Calculations on rock-salt MgS (Fm-3m) with PBE yield an average electron effective mass of 0.34 m0.

With PBE, we obtain for CsTlCl<sub>3</sub> (Fm-3m) (-1% biaxial strain parallel to (001)) an average electron effective mass of 0.29 m0.

Calculations on Ga5P4As (R3m) with BLYP yield an average electron effective mass of 0.10 m0.

Calculations on RbO<sub>4</sub>Cl (F-43m) (-1.2% biaxial strain parallel to (001)) with PBE yield an average electron effective mass of 0.59 m0.